DFT results

* a-HfO<sub>2</sub> with a surface OH coverage of 6.7 per nm², reaction O-H* + SiMe2(nOct)(NMe2) → O-SiMe2(nOct)* + HNMe2 (SiMe2(nOct)(NMe2) = (dimethylamino)dimethyl(octyl)silane), 2.39 nm² cell, gas at 10 Pa: transition-state theory on r²SCAN+rVV10 (remark: this method missed its lab check on sticking probabilities; a lower path may exist; includes a rearrangement of the surface; one patch of a glass that a learned potential made) Arrhenius activation energy of the reaction from the adsorbed state at 250 °C 1.55 eV, log10 of the prefactor of the reaction from the adsorbed state in s⁻¹ at 250 °C 10.1, log10 of the surface reaction rate constant relative to the adsorbed state, k in s⁻¹, T = 250 °C -4.9
* bare Ru(0001) surface, reaction [C4H10O3Si]H* + HfCp(NMe2)3 → [C4H10O3Si]Hf(C5H5)(NMe2)2* + HNMe2 (HfCp(NMe2)3 = (cyclopentadienyl)tris(dimethylamido)hafnium) at a full inhibitor layer of butyltrihydroxysilane (bound by Si(nBu)(OH)3 → SiC4H11O3* + ½ H2; 5.1 per nm²), less one molecule per cell,, 1.57 nm² cell, gas at 10 Pa: transition-state theory on optB88-vdW//r²SCAN+rVV10 (remark: not checked against measurements; an unconfirmed saddle; the reference layer relaxed to a lower form; with estimated vibrations) Arrhenius activation energy of the reaction from the adsorbed state at 250 °C 1.15 eV, log10 of the surface reaction rate constant relative to the adsorbed state, k in s⁻¹, T = 250 °C -2.7, log10 of the reaction probability at 250 °C -13.8
* clean TiN(100), reaction [C4H9S]* + InMe3 → Me* + [C4H9S]InMe2 (InMe3 = trimethylindium) at a full inhibitor layer of butanethiol (bound by BuSH → C4H9S* + ½ H2; 5.6 per nm²), 1.78 nm² cell, gas at 10 Pa: transition-state theory on optB88-vdW//r²SCAN+rVV10 (remark: not checked against measurements; from a constrained structure, not a true saddle; its electronic state is in doubt; the constraint may raise the top; the reference layer relaxed to a lower form; with estimated vibrations) Arrhenius activation energy of the reaction from the adsorbed state at 250 °C 2.09 eV, log10 of the surface reaction rate constant relative to the adsorbed state, k in s⁻¹, T = 250 °C -9.0
* W(110), with half a layer of O in threefold hollows (2×1), MoCl5 adsorbed on a full inhibitor layer of aniline (bound by aniline → C6H6N* + ½ H2; 3.5 per nm²), less one molecule per cell,, 1.70 nm² cell, gas at 10 Pa: transition-state theory on optB88-vdW//r²SCAN+rVV10 (remark: not checked against measurements; with estimated vibrations) lg θ<sub>eq</sub> for molecular adsorption at 400 °C, with no reactions considered 0.0
* a-SiO<sub>2</sub> with a surface OH coverage of 4.1 per nm², reaction O-[C3H9Si]* + Cu(hfac)2 → O-Cu(hfac)* + [C3H9Si]hfac (Cu(hfac)2 = bis(hexafluoroacetylacetonato)copper) at a full inhibitor layer of (dimethylamino)trimethylsilane (bound by SiMe3(NMe2) + H* → SiC3H9* + C2H7N; 2.8 per nm²), less one molecule per cell,, 1.45 nm² cell: r²SCAN+rVV10 (remark: not checked against measurements; one patch of a glass that a learned potential made; the slab has a lower form) final-state energy with products adsorbed, relative to reactants at infinite separation 0.69 eV, overall reaction energy, separated reactants to separated products 1.41 eV
* bare Co(0001), tris(acetylacetonato)ruthenium adsorbed, 1.47 nm² cell, gas at 10 Pa: transition-state theory on rev-vdW-DF2//r²SCAN+rVV10 (remark: this method missed its lab check on desorption; crowded by its periodic images; the adsorbed molecule has a nearly broken bond) lg θ<sub>eq</sub> for molecular adsorption at 250 °C, with no reactions considered 0.0
* bare Cu(111) surface, dimethylbis(methylcyclopentadienyl)hafnium adsorbed on a full inhibitor layer of aniline (bound by aniline → C6H6N* + ½ H2; 5.4 per nm²), less one molecule per cell,, 1.48 nm² cell: rev-vdW-DF2//r²SCAN+rVV10 (remark: not checked against measurements) molecular adsorption energy (negative if bound) -0.61 eV
* bare Mo(110) surface, MoF6 adsorbed on a full inhibitor layer of butanal (bound by butanal → C4H7O* + ½ H2; 5.9 per nm²), 1.54 nm² cell, gas at 10 Pa: transition-state theory on optB88-vdW//r²SCAN+rVV10 (remark: not checked against measurements; each molecule is taken to wait as the bound ion; the adsorbed precursor is ionized, so this holds only at about one per cell; with estimated vibrations) lg θ<sub>eq</sub> for molecular adsorption at 400 °C, with no reactions considered -0.7